First-principles data

crystal  symmetry  system  lab value  method  result
Ra$_{3}$ThHg$_{4}$ intermetallic  P4/mmm  -  -  GGA-PBEsol  bulk modulus B 36 GPa
NaBa$_{2}$GaSe$_{4}$ (sodium barium gallium selenide)  Pnma  -  -  r2SCAN meta-GGA  volumetric mass density 4.68 g/cc; signed distance to the hull of all other phases (positive above) 61 meV per atom; cohesive energy 3.93 eV per atom
Gd$_{5}$Ru$_{2}$O$_{12}$ (gadolinium ruthenium oxide)  C2/m  -  -  r2SCAN meta-GGA  formation enthalpy -2.9 eV per atom
PbCdSiS$_{4}$  Ama2  -  -  r2SCAN+rVV10  formation enthalpy -0.8 eV per atom
Sc$_{3}$TiB$_{8}$ (scandium titanium boride)  Fmmm  -  -  r2SCAN meta-GGA  formation enthalpy -0.9 eV per atom
Ag$_{2}$GaAlTe$_{4}$ (silver gallium aluminum telluride)  I$\bar{4}$2m  -  -  r2SCAN+rVV10  net spin moment 0.0 μ_B/atom
TiNb$_{3}$V$_{7}$Mo intermetallic  R3m  -  -  r2SCAN meta-GGA  volume per atom 15 Å3/atom
HfNb$_{2}$Sn intermetallic  P4$_{2}$/mmc  (1 1 1) surface  -  GGA-PBEsol  work function 3.9 eV
cesium hexaiodotellurate  Fm$\bar{3}$m  -  density 4.7 g/cm³ (cubic)  r2SCAN+rVV10  volumetric mass density 4.81 g/cc; signed distance to the hull of all other phases (positive above) -81 meV per atom; cohesive energy 2.37 eV per atom
HgBe$_{4}$Te$_{5}$ (mercury beryllium telluride)  P$\bar{4}$m2  temperature: 300  -  Boltzmann equation in PET-MAD, on a structure that the potential relaxed and DFT didn't  average lattice thermal conductivity at room temperature from the Boltzmann transport equation with a machine-learned potential 4.63 W/m-K; average lattice thermal conductivity without isotope scattering at room temperature from the Boltzmann transport equation with a machine-learned interatomic potential 5.20 W/m-K; phonon ⟨Γ/ω⟩ at room temperature (MLIP, BTE) 1.69 %; relative coherence contribution to the lattice thermal conductivity at room temperature (BTE, machine-learned potential) 3.83 %; fractional four-phonon scattering rate Γ$_{4}$/Γ$_{tot}$ of heat-carrying phonons at room temperature from the Boltzmann transport equation (BTE) using an ML interatomic potential 11.4 %; phonon MFP at 50% of cumulative κ$_{L}$ at room temperature from the Boltzmann transport equation with an MLIP 27.1 nm
zinc phosphorus triselenide  R$\bar{3}$  -  -  Meep, on r2SCAN+rVV10 with the gap of HSE06  efficiency of one zone of a flat lens at a wavelength of 532 nm 80 %
HgAl$_{2}$SiSb$_{4}$  I$\bar{4}$  (1 0 2) surface  -  r2SCAN meta-GGA  surface energy γ 0.5 J/m^2
SrZn2Sb2  Pnma  (100) surface  -  r2SCAN+rVV10  ionization potential (IP) 3.8 eV
MgCuSb  I-4c2  -  -  HSE06 hybrid DFT  calculated band gap E$_{g}$ 0.3 eV
ZnAlON  Pna2$_{1}$  -  -  HSE06 hybrid DFT  phonon thermal conductivity in the direction of highest conductivity at room temperature from HSE06 Boltzmann transport calculations 19.64 W/m-K
Mn$_{2}$CoIr$_{6}$Ga$_{2}$Ge  Immm  -  -  r2SCAN meta-GGA  shear modulus 100 GPa; Young modulus 263 GPa